Simulation summary

Within r2SCAN with HSE06 band edges, Sn-site Al in Sr₂SnO₄ (space group Cmce) (optimal growth conditions for forming the defect) (remark: further charges may be stable) is found to have a defect formation energy of the 0 charge state for E_F at the valence band edge of 1.09 eV. Nb₃Fe₈In (space group P3m1) was studied in r2SCAN+SOC, where its magnetic anisotropy energy density equals -0.12 MJ/m³ and its E_MAE equals -0.015 meV per magnetic atom. Within DFT-r2SCAN, Sr₂CoZnN (space group P4/mmm) is found to have a Néel transition temperature of 460 K, a T_MFA of 859 K and a max. magnon speed of 340 km/s. Within r2SCAN+SOC, BaCo4B4 (space group P42/n) is found to have a Co orbital magnetic moment (spin quantization axis along c) of 0.016 μ_B.